HSE run on KScTi2O6 [Imm2] (remark: doubtful) finished: enthalpy of formation = -3.0 eV/atom
GGA-PBEsol run on Zn2SiO4 (zinc orthosilicate) [I-42m, no. 121] finished: calculated electronic band gap = 2.6 eV [expt.: Zn2SiO4 (willemite, R-3): band gap 5.4 eV]